Calculated properties

crystal	space group	system	theory	remark	result
formation of cyclo[CCCH(O)CHCH]* and H* from cyclo[CCHCH(O)CHCH]* on the Ru(10-11) facet	-	-	rev-vdW-DF2	-	length of the breaking C-H bond in the transition state 1.57 angstrom; magnitude of the imaginary vibrational wavenumber at the saddle point, slab kept rigid 921 cm^-1; net Bader charge of the adsorbate at the transition state -1.12 e; ZPE correction to the forward barrier -0.13 eV
Ir	Fm-3m, #225	freestanding [111]-oriented nanowire, 0.57 nm in diameter,, 12 atoms/cell	PBEsol on rescaled r²SCAN geometries	this method missed its lab check on elements' work functions	work function Φ 5.13 eV
diamond cubic Si	-	Sn_Si–C_i complex, charge -1, spin 1/2, about Cs symmetry, nucleus: C with 3 Si at 1.76 to 1.79 Å, part of the defect, 1.76 Å from the atom with the most spin	PBEsol on HSE06 geometries	probably depends on the cell's size	A_iso(¹³C) -0.99 MHz; axial component b of the carbon-13 hyperfine tensor (A∥ = a + 2b) 0.51 MHz; Voronoi atomic spin population ρ 0.004 electrons
single Cu adatom on bare Si0.5Ge0.5(100), with buckled dimers (p(2×2))	-	before reaction with the surface	HSE06+D3(BJ)//r²SCAN+rVV10	the same calculation in r2SCAN+rVV10 missed its lab check; the program warned about an electronic state	energy released on adsorbing a free atom from vacuum (positive if exothermic) 2.55 eV
wurtzite GaN	P63mc, #186	Pd_Ga, total magnetic moment 3 μB for q = 0 and 2 μB for q = -1	HSE06	-	(0/−) CTL above the VBM 2.02 eV; (0/−) CTL below the CBM 1.19 eV
the gas-phase dissociative ionization e⁻ + GaH2(OH2) → GaH2⁺ + H2O + 2 e⁻	-	-	r²SCAN-D4//ωB97X-D3(BJ)	not checked against measurements	thermodynamic energy threshold E_thr at 0 K 7.59 eV
gaseous PhOMe	-	name: anisole	PBE0-D3(BJ)//ωB97X-D3(BJ)	not checked against measurements; the ion is at best metastable	adiabatic electron affinity (optimised anion fragmented but still loosely held together) -0.35 eV; vertical electron detachment energy of the weakly bound anionic fragment complex 2.37 eV
wurtzite Ga0.75Sc0.25N with Gd on 4.17% of the cation sites	-	stress-free, one quasi-random Ga34Sc12Gd2N48 cell, uniform polarization reversal through the layered hexagonal structure	LDA	not checked against measurements	polarization switching barrier 230.5 meV per formula unit; total energy change on polarization reversal with the dopant configuration frozen 4.7 meV per formula unit